Simulation summary

formula & case & theory & ⟨d(Cl–W)⟩ over 3 W neighbors of the defect Cl [Å] \\
\hline
2H-tungsten(IV) selenide & complex of a Cl-for-Se substitution and a vacancy on the Se sublattice, 2H, lattice at experimental values, defect charge 0, symmetry C1 & HSE & 2.413 \\